Formula & Symmetry & System & Functional & Remark & Result & measured \\
\hline
zinc silicon nitride & P3m1, no. 156 & - & mTASK & - & orientationally averaged effective hole mass (harmonic average) 0.770 m0 & - \\
L12 Fe3Pt & Pm-3m, no. 221 & (110) in-plane biaxial strain of +2.4%, no out-of-plane cell relaxation & HSE06 & - & net magnetic moment μ 2.45 μB/atom & unstrained Fe3Pt (Cu3Au (L1_2) type, ordered, Pm-3m): saturation moment per atom 2.2 μB (extrapolated to 0 K, magnetization) \\
ordered Hf0.5Zr0.5Se0.75S0.5Te0.75 & Pm, no. 6 & - & r2SCAN+D3(BJ) & - & calculated energy band gap 0.00 eV & - \\
ordered Ba2NBr0.5I0.5 & R-3m, no. 166 & - & LDA & - & orientationally averaged effective hole mass (harmonic average) 1.193 m0 & - \\
BaCa3Te4 & P4/mmm & - & r2SCAN & - & cell volume per atom 35.8 Å3/atom & - \\
LiLuNiSn & F-43m & -1% biaxial strain in the (001) plane & PBEsol+DMFT & - & long-time d-shell moment in the paramagnet (maximum over sites) 0.000 Bohr magnetons; maximum short-time (τ = 0) d-shell moment 0.982 Bohr magnetons & - \\
SrPt5 & P6/mmm, no. 191 & (10-10) in-plane biaxial strain of +2.4%, no out-of-plane cell relaxation & HSE06 & - & electronic DOS in a window of about ±0.2 eV centered on the Fermi energy 0.509 states/eV per atom; strain energy per atom 26.25 meV atom⁻¹; direction-averaged in-plane stress σ_ip (positive for tension) 8.807 GPa & - \\
HfPd2Sn & Fm-3m & on the lattice of LiPd2Sn & HSE06 & without LO-TO splitting & ω_max(Γ) 191 cm-1 & - \\
Na2ScSbTe4 & P2/m & - & WC & - & calculated min. direct gap 1.099 eV & - \\
TiAl2 & Cmmm, no. 65 & -1% isotropic strain within the (100) plane & PET-MAD-S 1.6 (machine-learned potential) & without LO-TO splitting & ω_max(Γ) 362 cm-1 & - \\
Sc2ZnAl & P4/mmm, no. 123 & (110) in-plane biaxial strain of +3%, no out-of-plane cell relaxation & LDA & - & electronic DOS in a window of about ±0.2 eV centered on the Fermi energy 0.703 states/eV per atom; average Fermi velocity 3.297 10⁵ m/s & - \\
Rh3NiGa2 & P-3m1 & - & PBEsol & - & lowest ω_opt(Γ) (< 0 if imaginary) 102.0 cm-1 & - \\
La3Bi6SbAs2 & C2/m & +1% biaxial strain in the (010) plane & r2SCAN & - & maximum distance from As to its first-shell neighbors 3.650 Å; lattice strain Δd/d_0 of the (010) planes -0.576 % & - \\
CrMn2Ga & Fm-3m, no. 225 & +1.2% isotropic strain within the (001) plane & r2SCAN & doubtful: the run may have ended in a false, metastable or unconverged electronic or spin state & theoretical density 6.255 g cm⁻³; average nearest-neighbour interatomic distance 2.713 Å; distance from gallium to the closest atom in its first coordination shell 2.713 Å; maximum distance from Ga to its first-shell neighbors 2.713 Å; lattice strain Δd/d_0 of the (001) planes 1.597 % & - \\
Li2PbCl4 & C2/m, no. 12 & - & PBEsol & - & m_e* 0.58 m0 & - \\
TaW2Mo & Imm2 & - & PBEsol+DMFT & - & long-time d-shell moment in the paramagnet (maximum over sites) 0.082 Bohr magnetons; maximum short-time (τ = 0) d-shell moment 1.720 Bohr magnetons; quasiparticle mass enhancement 1.023 & - \\